Computed values

When Ni_i in 4H-SiC (4H, q = +1, S = 1/2, phonon–free-carrier scattering neglected, isotropic average) is calculated with PBEsol (partly with r²SCAN force constants) + T-matrix and Boltzmann transport (remark: the same calculation in r2SCAN missed its lab check on dopants that give free carriers; the defect's scattering is probably a little low; leaves out scattering by the defect's spin or reorientation; rough, as its electronic state depends on the k-points; sensitive to a small gap between the defect's levels), the lattice thermal conductivity at 300 K (1e17 defects/cm³) is 422 W/(m K), the lattice thermal conductivity at 300 K (1e18 defects/cm³) is 397 W/(m K), the lattice thermal conductivity at 300 K (1e19 defects/cm³) is 308 W/(m K) and the lattice thermal conductivity at 300 K (1e20 defects/cm³) is 168 W/(m K).